Compound	Case	Theory	Remark	(0/-2) charge transition level above the VBM of amorphous ZrO2 [eV]
oxygen interstitial near the heterointerface of an amorphous ZrO2 film on amorphous Al2O3	0.2 Å inside amorphous Al2O3 from interface 2, 1×Al + 1×O + 2×Zr bonding in charge state 0, 2×Al + 1×Zr in charge state -2	HISS	one site in one model; the defect moves or rebonds away from this site; not converged with the cell's size; its depth differs with its charge; the same calculation in HSE06 missed its lab check	2.51